Computed values

crystal	symmetry	case	method	remark	result
PbCdSe2	P3m1	neutral antisite Cd on the Pb sublattice (Cd_Pb) (site 2 of 2), 32-atom supercell, referenced to the pure elements	LDA	-	formation energy E_f 0.45 eV
CoNiSi2	P2_1	-	PET-OMat-S (machine-learned potential)	-	average volume per atom 11.1 Å^3/atom
Mg6As2BiSb	C2	neutral antisite Sb on the As sublattice (Sb_As) (site 1 of 2), 30-atom supercell	PBE	-	average outward breathing displacement of the defect's nearest neighbours 0.103 Å; largest displacement magnitude among host-lattice atoms 0.258 Å
Hf3ZrN4 (100) surface	Imm2	slab thickness = 7.9 Å	SevenNet-0 (machine-learned potential)	-	surface energy γ 2.09 J m⁻²
In2NP (11-20) surface	P3m1	slab thickness = 7.8 Å	HSE06	-	electron affinity (EA) 4.43 eV
ScSb3Te6	-	free-standing 2D crystal	r2SCAN+rVV10	-	calculated energy gap 0.89 eV
ZrSnSe4	C2/m	neutral antisite Sn on the Zr sublattice (Sn_Zr), 36-atom supercell	r2SCAN+rVV10	doubtful	DOS within ~0.4 eV of E_F 0.177 states/eV per atom
TiNb3C4	Pm-3m	-	MACE-MPA-0 (machine-learned potential)	-	θ_D from elastic constants 770.4 K